Calculated properties

Within optB88-vdW, KVHFCl$_{2}$ in Pmmm, #47 (remark: doubtful: it includes the strain energy of another functional's geometry) is found to have a formation energy from the elements of -1.82 eV/atom.